## Hf₃Ni₇Si₄ (space group C2/m)
r²SCAN results
elastic constant (C11): 325 GPa
elastic constant (C12): 143 GPa
elastic constant (C13): 111 GPa
elastic constant (C22): 300 GPa
elastic constant (C23): 154 GPa
elastic constant (C33): 318 GPa

## VRhIr (space group Cmcm)
r²SCAN results
elastic constant (C44): 184 GPa
elastic constant (C55): 179 GPa
elastic constant (C66): 146 GPa

## La₂PtCuGe₄ (space group Amm2)
r²SCAN results
elastic constant (C44): 57.3 GPa
elastic constant (C55): 58.9 GPa
elastic constant (C66): 46.5 GPa

## CaLaFeMoO₆ (space group Pc)
r²SCAN+U results
elastic constant (C11): 271 GPa
elastic constant (C12): 150 GPa
elastic constant (C13): 121 GPa
elastic constant (C22): 263 GPa
elastic constant (C23): 120 GPa
elastic constant (C33): 294 GPa

## K₂Pt(CN)₆ (space group P3̄1m)
r²SCAN results
elastic constant (C11): 18.9 GPa
elastic constant (C12): 12.7 GPa
elastic constant (C13): 15.2 GPa
elastic constant (C33): 21.4 GPa
elastic constant (C44): 11.6 GPa
elastic constant (C15): 0.7 GPa

## ZnInMoO₄ (space group Imma)
r²SCAN+U results
elastic constant (C11): 268 GPa
elastic constant (C12): 114 GPa
elastic constant (C13): 137 GPa
elastic constant (C22): 202 GPa
elastic constant (C23): 124 GPa
elastic constant (C33): 252 GPa

## Sc₄PtZn₃ (space group Pmmm)
r²SCAN results
elastic constant (C11): 142 GPa
elastic constant (C12): 74.5 GPa
elastic constant (C13): 76.9 GPa
elastic constant (C22): 173 GPa
elastic constant (C23): 31.2 GPa
elastic constant (C33): 177 GPa

## YIrP (space group I4₁md)
r²SCAN results
elastic constant (C11): 200 GPa
elastic constant (C12): 108 GPa
elastic constant (C13): 142 GPa
elastic constant (C33): 260 GPa
elastic constant (C44): 52.0 GPa
elastic constant (C66): 63.4 GPa

## CaPd₄Au₈ (space group I4/mmm)
r²SCAN results
elastic constant (C11): 210 GPa
elastic constant (C12): 84.7 GPa
elastic constant (C13): 105 GPa
elastic constant (C33): 144 GPa
elastic constant (C44): 37.9 GPa
elastic constant (C66): 14.7 GPa

## C₆H₄F₂ (space group P2₁/c)
r²SCAN+rVV10 results
elastic constant (C11): 14.2 GPa
elastic constant (C12): 9.1 GPa
elastic constant (C13): 8.9 GPa
elastic constant (C22): 14.4 GPa
elastic constant (C23): 8.1 GPa
elastic constant (C33): 16.7 GPa

## Ba₃In₂WO₉ (space group Immm)
r²SCAN results
elastic constant (C11): 247 GPa
elastic constant (C12): 90.1 GPa
elastic constant (C13): 90.6 GPa
elastic constant (C22): 243 GPa
elastic constant (C23): 89.0 GPa
elastic constant (C33): 245 GPa

## CaLa₂VO₆ (space group P2₁/c)
r²SCAN+U results
elastic constant (C11): 242 GPa
elastic constant (C12): 129 GPa
elastic constant (C13): 101 GPa
elastic constant (C22): 208 GPa
elastic constant (C23): 87.2 GPa
elastic constant (C33): 229 GPa

## Ti₄Pd₅Al (space group Pmmm)
r²SCAN results
elastic constant (C44): 76.3 GPa
elastic constant (C55): 25.2 GPa
elastic constant (C66): 84.5 GPa

## Na₂Lu₂B₂TeO₁₀ (space group P2₁/c)
r²SCAN results
elastic constant (C44): 47.7 GPa
elastic constant (C55): 48.5 GPa
elastic constant (C66): 51.5 GPa
elastic constant (C15): -2.8 GPa
elastic constant (C25): 9.9 GPa
elastic constant (C35): -33.7 GPa

## ErS2 (space group P4/nmm)
r²SCAN results
elastic constant (C11): 176 GPa
elastic constant (C12): 77.2 GPa
elastic constant (C13): 53.7 GPa
elastic constant (C33): 196 GPa
elastic constant (C44): 52.8 GPa
elastic constant (C66): 30.9 GPa

## La₄N₂Te₃ (space group C2/m)
r²SCAN+rVV10 results
elastic constant (C11): 65.5 GPa
elastic constant (C12): 35.1 GPa
elastic constant (C13): 34.3 GPa
elastic constant (C22): 91.6 GPa
elastic constant (C23): 25.4 GPa
elastic constant (C33): 91.9 GPa